Computed values

R-3m AgScO2(01-12)/P4/nmm LaCuOS(001) by r2SCAN+rVV10 with HSE06 band edges => valence offset (film less substrate) -1.54 eV, conduction offset (film less substrate) -0.87 eV
Im-3m W(110) on top of Cm ScAl3N4(010) [wurtzite (11-20)] by r2SCAN+rVV10 (remark: this method failed a lab check: work of separation) => work of separation 2.54 J/m²
TaNi2 contact to O-terminated diamond(100) by r2SCAN => interface energy -3.68 J/m²
P-3m1 SnS2(0001)/P63mc GaN(0001)A by r2SCAN+rVV10 with HSE06 band edges => valence offset (film less substrate) 0.66 eV, conduction offset (film less substrate) -0.25 eV
I-42d ZnSnAs2(110) on I-42d AgInS2(110) by r2SCAN+rVV10 => work of separation 1.35 J/m², shortest distance across 2.40 Å, interface dipole -0.30 eV
Ge channel with an a-MgZrO3 dielectric by r2SCAN with hybrid band edges (remark: a learned potential made the glass; this method failed its lab check) => electron barrier 2.514 eV, hole barrier 2.831 eV
film of La3Si on a-Al2O3 by r2SCAN with HSE06 band edges (remark: a learned potential made the glass; doubtful) => hole barrier 4.929 eV
Cmc21 Bi2SiO5(110) on top of P-4m2 Ga2AsP(112) [zincblende (110)] by r2SCAN+rVV10 => work of separation 1.22 J/m², shortest distance across 1.91 Å, interface dipole -1.91 eV
Se in place of N at the interface of Al0.25Ga0.75N on GaN(0001), 2.85×10¹⁴ per cm² by r2SCAN => energy relative to the main interface site (in place of N, in the interior of GaN) 0.01 eV, energy relative to the main interface site (in place of N, in the sixth atomic layer of GaN) 0.01 eV, energy relative to the main interface site (in place of N, in the fourth atomic layer of GaN) 0.00 eV, energy relative to the main interface site (in place of N, in the second atomic layer of GaN) 0.03 eV, energy relative to the main interface site (in place of N, in the first atomic layer of Al0.25Ga0.75N) 0.04 eV, energy relative to the main interface site (in place of N, in the interior of Al0.25Ga0.75N) 0.20 eV
film of TaZr on a-SiO2 by r2SCAN with HSE06 band edges (remark: a learned potential made the glass; doubtful) => hole barrier 5.571 eV
Fm-3m NaI(100) on Fm-3m MgO(100) by r2SCAN+rVV10 => work of separation 0.28 J/m², shortest distance across 2.55 Å, interface dipole 0.23 eV
In2Se3-tet on HfS2 by r2SCAN+rVV10 with HSE06 band edges (remark: this method failed a lab check: barrier for holes) => hole barrier from the lower sheet into the upper -1.322 eV